tetragonal Ca2 Ga1 Zn1 (P4/mmm) by DFT-r2SCAN → formation energy -0.36 eV/atom
monoclinic Ag2 Ga3 Zn2 (C2/m) by DFT-r2SCAN → formation energy 0.07 eV/atom
rhombohedral Ca2 Pd1 Pt8 Sr1 (R-3m) by DFT-r2SCAN → formation energy -0.79 eV/atom
CsCeNiS3 (Cmcm) by r2SCAN+rVV10 → formation energy -1.58 eV/atom
monoclinic Co2 Fe8 Ga1 (C2/m) by DFT-r2SCAN → formation energy -0.09 eV/atom
tetragonal Fe1 Ga2 Sr1 Zn1 (P4/mmm) by DFT-r2SCAN → formation energy -0.25 eV/atom
tetragonal Fe5 Ni2 (I4/mmm) by DFT-r2SCAN → formation energy -0.03 eV/atom
triclinic La3 Mo14 O30 (P1) by r2SCAN+U → formation energy -2.25 eV/atom
orthorhombic Mo2 Nb3 W3 (Immm) by DFT-r2SCAN → formation energy -0.08 eV/atom
tetragonal Rh5 Sb5 Ta4 (I-4) by DFT-r2SCAN → formation energy -0.57 eV/atom
Y6AsP2Se3 (C2/m) by DFT-r2SCAN → formation energy -2.03 eV/atom
rhombohedral K3 Np3 S8 Sn1 (R-3m) by r2SCAN+rVV10 → formation energy -1.65 eV/atom